Ti2TaFe [P4/mmm] by HSE06 hybrid DFT (remark: doubtful: it includes the strain energy of another functional's geometry) => formation energy 0.1 eV per atom
monoclinic WHf23O6 [C2, monoclinic] by optPBE-vdW => density of states within about 0.4 eV of the Fermi level 0.629 states/eV per atom
trigonal Zn2LaAs2 [P-3m1, trigonal] by r²SCAN+rVV10 => density of states within about 0.2 eV of the Fermi level 0.359 states/eV per atom
cubic Au12Ge [Im-3, cubic] by PET-OMat-S (machine-learned potential) (remark: without LO-TO splitting) => highest zone-center phonon frequency 129 cm⁻¹
tetragonal Sn2Pb2SSe3 [P4mm, tetragonal] by r2SCAN meta-GGA (remark: doubtful: it includes the strain energy of another functional's geometry) => formation energy -0.5 eV per atom
(10-10)-oriented trigonal Pb2GaLiO6 surface [P-31m, trigonal], 18.7 Å thin film by HSEsol => calculated band gap 1.1 eV
orthorhombic Cu2MgSiS2Se2 [Fmm2, orthorhombic] by PET-OMat-S (machine-learned potential) => formation energy -0.6 eV per atom
monoclinic GaBNP [C2/m, monoclinic] by r²SCAN+D3(BJ) => mean spacing of the layers 6.031 Å
rhombohedral Al2GaNi4Y [R-3m, rhombohedral] by optPBE-vdW (remark: doubtful: it includes the strain energy of another functional's geometry) => formation energy -0.5 eV per atom
SrSn2Te3 [P-3m1] by PET-OMat-S (machine-learned potential) => volume 35 Å³ per atom
(1 0 0)-oriented orthorhombic ZnCd2Mg2S5 surface [Imm2, orthorhombic], 8.0 Å thin film by HSE06 hybrid DFT => calculated smallest direct gap 3.266 eV
Sc3Co2Al4 [P-6], neutral Co-on-Al antisite (11-fold site), 27-atom cell by PBEsol+DMFT => largest lasting moment of a d shell in the paramagnet 0.435 μB, largest instantaneous moment of a d shell 1.475 μB
tetragonal NiIr3 [P4/mmm, tetragonal] by GGA-PBEsol => density of states within about 0.2 eV of the Fermi level 1.095 states/eV per atom, mean Fermi velocity 4.076 10⁵ m/s, shear modulus (Hill average) 197.2 GPa, Young's modulus (Hill average) 496.4 GPa, elastic constant C11 642.4 GPa, elastic constant C12 175.9 GPa
(1 0 0)-oriented monoclinic Ni3Fe2Mn surface [C2/m, monoclinic], 11.1 Å thin film by MEAM (force field) => surface energy 2.1 J/m²
tetragonal Ga3CuNd [I4mm, tetragonal] by PBEsol+U => net magnetic moment 0.6 μB per atom
rhombohedral Al7P5As2 [R3m, rhombohedral], arsenic-site tellurium (site 1 of 2), 1 of 8 replaced by PET-OMat-S (machine-learned potential) => substitution energy 0.6 eV
(1 0 0)-oriented orthorhombic AlGaSb2 surface [Pmn21, orthorhombic], 17.3 Å thin film by LAK (remark: doubtful: it includes the strain energy of another functional's geometry) => surface energy 0.5 J/m²
Mg3Y4Bi [R-3m], (10-10) surface, 7.7 Å film by HSE06 hybrid DFT (remark: doubtful: it includes the strain energy of another functional's geometry) => surface energy 1.0 J/m²
trigonal PtZr6Sb2 [P31m, trigonal] by optB88-vdW => density of states within about 0.4 eV of the Fermi level 0.772 states/eV per atom
(1 1 0)-oriented tetragonal CrGeO4 surface [I41md, tetragonal], 4.4 Å thin film by HSE06 hybrid DFT (remark: doubtful: it includes the strain energy of another functional's geometry) => surface energy 1.1 J/m²
(1 0 0)-oriented tetragonal Zn8Ta surface [I4/mmm, tetragonal], 8.2 Å thin film by WC => work function 3.8 eV
(1 0 0)-oriented tetragonal Cu2Pt2Y surface [I4/mmm, tetragonal], 7.5 Å thin film by HSE12s => density of states within about 0.2 eV of the Fermi level 0.216 states/eV per atom
(1 1 0)-oriented cubic AlZnPdTi surface [F-43m, cubic], 10.9 Å thin film by optB86b-vdW (remark: doubtful: it includes the strain energy of another functional's geometry) => surface energy 1.5 J/m²
SiC2N4 [Pn-3m] by DFT-LDA => onset of strong absorption (10 per μm) 4.366 eV, reflectance at 589 nm 8.091 %, refractive index at 589 nm 1.795, extinction coefficient at 589 nm 0.000, refractive index at 193 nm 1.174, extinction coefficient at 193 nm 1.157
(10-10)-oriented hexagonal In2MgP2 surface [P63/mmc, hexagonal], 13.6 Å thin film by MACE-MPA-0 (machine-learned potential) => surface energy 0.8 J/m²
tetragonal Al3Ga4ZnSr2 [P-4m2, tetragonal], neutral vacant strontium site, 30 atoms/cell by r²SCAN+SOC => density of states within about 0.4 eV of the Fermi level 0.301 states/eV per atom
triclinic Hg2AgI5 [P1, triclinic], neutral iodine interstitial, 32 atoms/cell by optB88-vdW => net spin moment of the cell 0.997 μB, largest spin moment on one atom 0.225 μB
Sn4Ir4In2Ca, (001) surface slab, roughly 14 angstroms thick, using the ordered phase's crystallographic axes, outermost tin atoms replaced by germanium by HSE12 => density of states within about 0.2 eV of the Fermi level 0.337 states/eV per atom
CdZnTe2 [Pmc21], (110) surface, 3.8 Å film by HSE06 hybrid DFT => calculated band gap 2.7 eV
orthorhombic In3AsSSe2 [Pmn21, orthorhombic], arsenic-site antimony, 1 of 4 replaced by PBEsol+D3(BJ) (remark: doubtful: it includes the strain energy of another functional's geometry) => substitution energy 0.6 eV
chalcopyrite copper indium sulfide [I-42d, tetragonal], indium-site tantalum, 1 of 8 replaced by SOGGA11-X => calculated gap between filled and empty levels 2.013 eV, net spin moment of the cell 2 μB, largest spin moment on one atom 1.283 μB
orthorhombic V6NbTa3Si6 [Amm2, orthorhombic], vanadium-site lead (14-fold site), 16.7% Pb doping by r2SCAN meta-GGA => density of states within about 0.4 eV of the Fermi level 0.659 states/eV per atom